DFT results

HfMo3Se2Te6 [P3m1, trigonal], +2.4% axial strain along [0001] at fixed cross-section by r2SCAN+rVV10 -> density of electronic states g(E) within roughly 0.4 eV on either side of the Fermi level 0.211 states/eV per atom
Hf4TaSe5Te5 [P3m1, trigonal] by r2SCAN+rVV10 -> mean atomic volume 27.4 Å³ per atom
Pd6Te [R-3m, rhombohedral] by r²SCAN -> density of electronic states g(E) within roughly 0.2 eV on either side of the Fermi level 0.643 states/eV per atom
TlPbI2Br [Pmmm, orthorhombic], under an applied pressure of 0.5 GPa by r²SCAN -> m_e* 0.59 m₀
Ge4Si5C3 [P3m1, trigonal], +1.6% (0001) biaxial strain, out-of-plane dimension fixed by LAK -> computed electronic band gap 0.00 eV
TiCo2CuAl2 [Amm2, orthorhombic] by GGA-PBEsol -> mean atomic volume 12.2 Å³ per atom
Sn5CdTe6 [C2/m, monoclinic], +3% axial strain along [010] at fixed cross-section by r²SCAN -> E(ε) − E(0) 6.261 meV per atom, σ_uniaxial (tensile > 0) 2.105 GPa
Ti4AlN4 [I4/m, tetragonal] by GFN1-xTB (tight binding) -> wavenumber of the lowest-lying optical phonon at the Brillouin zone centre (negative if imaginary) 154.3 1/cm
Mg2SeS [P-4m2], -3% uniaxial strain along [100], other dimensions held by r²SCAN -> E(ε) − E(0) 6.368 meV per atom, σ_uniaxial (tensile > 0) -2.797 GPa
zinc blende CdSe [F-43m, cubic] by GW (G0W0@HSE06) -> computed electronic band gap 1.84 eV [experimental value: band gap = 1.7 eV (sphalerite, 300 K, direct)]
PtCuAl [Imma, orthorhombic] by GGA-PBEsol -> mean atomic volume 13.3 Å³ per atom
Hg4Se3S [Cm] by r2SCAN+D3(BJ) (remark: doubtful: the cells may differ in a second way, such as a distortion that only some of them made, so their differences needn't come from the stated change) -> reflectance at 589 nm 30.12 %